At the WC level, AlInGa2Sb4 (space group P-42m) (remark: doubtful: it includes the strain energy of another functional's geometry) shows an excess enthalpy over a mechanical mixture of P-43m Al<sub>3</sub>InSb<sub>4</sub> and P-43m InGa<sub>3</sub>Sb<sub>4</sub> of 2.910 meV atom⁻¹.